DFT results

| Crystal | Symmetry | Functional | Calculated VBM–CBM gap [eV] |
|---|---|---|---|
| Y₃Cu₂Zn₂P₅ | R3̄m, #166 | HSE | 0.00 |
| InGeTe₂ | R3̄m, #166 | r²SCAN+rVV10 | 0.00 |